Calculated properties

We ran PBEsol ΔSCF on r²SCAN+rVV10 geometries on a surface Co atom (bonded to 9 Co, and to Ga of the adsorbate; level with the adsorbate-free surface's top heavy atom; one of 3 alike) beside reacted GaCl3 (split into ClGa (on Co) and 2 × Cl (on Co)) on bare Co(0001) (coverage 1.19 per nm²) (remark: its lab check passed, but had no case like this; its calibration, in a metal, may not carry over; other products may be lower; about the mean of a spin-split line) and found that its EB(Co 2p3/2) (EF = 0, calibrated to one experimental line) is 778.18 eV.